Simulation summary

When the reaction 1/2 O2(g) → O(surface) on initially bare RuAl(110), after adsorbing 8.0 O per nm² (1.00 nm² cell) is calculated with RPBE//r2SCAN+rVV10 (remark: r2SCAN+rVV10 missed its lab check; a rebuilt layer, which a real surface needn't reach; r2SCAN+rVV10's magnetism here may be an artefact), the cumulative average reaction energy up to this coverage, starting from zero is -3.13 eV and the ΔEr averaged over the coverage interval starting at 4.0 nm⁻² and ending at this coverage is -3.64 eV. When a C atom (in C12H10Mo; bonded to H and 2 C, and to Ru of the surface) of reacted Mo(C6H6)2 (split into C12H10Mo (on Ru) and 2 × H (on Ru)) on adsorbate-free Ru(0001) (θ = 0.99 nm⁻²) is calculated with r2SCAN+rVV10 (remark: other products may be lower), the C–H bond length is 1.11 Å, the C-C bond length (min) is 1.44 Å, the length of the longest carbon–carbon bond is 1.46 Å, the adsorbate–surface C–Ru bond length is 2.17 Å and the height along the surface normal, measured from the adsorbate-free slab's topmost heavy atom is 2.2 Å. When the reaction O-H* + Hf(NMe2)4 → O-Hf(NMe2)3* + HNMe2 (Hf(NMe2)4 = tetrakis(dimethylamido)hafnium) at a full inhibitor layer of acetic acid (bound by AcOH + OH* → C2H3O2* + H2O; 0.7 per nm²) on methylated a-SiO2 (SiOCH model) with 2.8 Si-CH3 and 1.4 OH per nm² (simulation cell cross-section 1.45 nm²) is calculated with optB88-vdW//r2SCAN+rVV10 (remark: not checked against measurements; one patch of a glass that a learned potential made; the slab may have a lower form), the adsorbed-product state energy with respect to the isolated reactants is -1.74 eV and the overall energy change of reaction from isolated reactants to isolated products is -0.95 eV. We ran r2SCAN+rVV10//rev-vdW-DF2 on CH2CHCH2* dissociation to CH2CCH2* + H* on Si-terminated IrSi(011) (cell axes ordered b < a < c) (remark: not checked against measurements) and found that its reaction energy at infinite separation of the adsorbed species is 0.42 eV. We ran r2SCAN+rVV10 on a single W adatom on freestanding graphene with a four-atom hole (one C and its three neighbours) passivated by one H per rim atom (6 rim atoms) (adsorbed state, relaxed) and found that its q_Bader(W) is 0.85 e, its Hirshfeld magnetic moment of W is 2.80 μB, its total spin magnetic moment is 4 μB and its shortest W-C distance is 2.09 Å. When P_Ga in β-Ga2O3 (space group C2/m) (Wyckoff position 4i, 4-fold coordinated by O at 1.85 Å on average, chemical potentials chosen to minimize the formation energy, μ_P = -0.64 eV and μ_Ga = -0.41 eV referenced to the elements) is calculated with r2SCAN with HSE06 band edges (remark: not checked against measurements), the formation energy E_f of the defect with charge +2 for a Fermi level at the top of the valence band is -5.71 eV and the midgap formation energy is -1.51 eV. When one impact of a neutral 25 eV Ar atom on initially clean buckled-dimer Si(100)-p(2×2) with 10.2 Cl atoms added per nm² (incident along the normal, aimed at a point 0.1 Å from the highest Si atom, on a line that passes 1.85 Å from Cl 1.0 Å above the top and 0.10 Å from Si at the top, slab at 0 K) is calculated with r2SCAN molecular dynamics (remark: not checked against measurements; one trajectory, not a mean), the kinetic energy Ek of Ar after scattering from the surface is 1.42 eV, the fraction of incident energy retained by the reflected Ar is 5.7 %, the exit angle of the scattered Ar from the surface normal is 23 degrees, the scattering angle of reflected Ar relative to the incident direction is 157 degrees, the kinetic energy of the SiCl2 ejected from the front is 0.84 eV and the exit angle of the SiCl2 ejected from the front (from the normal) is 5 degrees. When gaseous B(OH2)⁺ (singlet, cation of: aquaboron) is calculated with ωB97X-D3(BJ), the energy of zero-point vibrations is 0.650 eV. When an O vacancy holding one H in amorphous In-Ga-Zn oxide (In:Ga:Zn = 2:1:1) (charge 0, with H bonded to In at 1.78 Å, In at 2.12 Å, and 2.61 Å from the nearest O) is calculated with r²SCAN (remark: a learned potential made the glass), the net Bader charge of H is -0.44 e. When Ir in solid solution in Rh (space group Fm-3m) is calculated with r²SCAN (remark: this method missed its lab check on differences between solutes), the equilibrium activation enthalpy of vacancy-assisted diffusion, with its most stable site as the zero of energy is 4.10 eV. When an O atom (bonded to 2 In and 2 Zn at 1.94 to 2.14 Å) in amorphous In-Ga-Zn-O (In:Ga:Zn = 1:1:2) (non-defective cell, melt-quench realization 3) is calculated with HSE06 on r2SCAN geometries (remark: such values missed their lab check; a learned potential made the glass), the oxygen-17 quadrupolar coupling C_Q is 2.82 MHz. We ran r²SCAN on a self-trapped-hole peroxide center with net charge +2 in amorphous Ga-Zn mixed oxide ([Ga]:[Zn] = 5:1) (on atoms within a few Å of an O site at the top of the valence band, originally bonded to Ga at 1.90 Å, Ga at 1.90 Å, Zn at 2.07 Å, Ga at 2.29 Å) (remark: a learned potential made the glass; not checked against measurements, and a related check on crystals missed; one site in one model) and found that its (+2/0) transition level below the conduction band is 2.24 eV and its (+2/0) transition level above the valence band is 0.01 eV.